Calculated properties

## clean m-HfO₂(001), F atom (bonded to Si, and to Hf of the surface; F-Si 1.69 Å, F-surface Hf 2.34 Å; one of 2 alike) of intact adsorbed SiF4, coverage 0.95 per nm²
r2SCAN on r2SCAN+rVV10 geometries results
remark: the surface is metastable, as it has a lower form; at best metastable, as a reacted form is lower; a bond of the surface opens
ground-state QTAIM charge of F: -0.83 e
Bader charge of F with the core hole (hole charge included): -0.04 e
change in adsorbate Bader electron population from the ground state to the core-hole state (overestimates electron transfer): 0.17
difference between the highest and lowest initial-state F 1s shifts of like atoms: 0.33 eV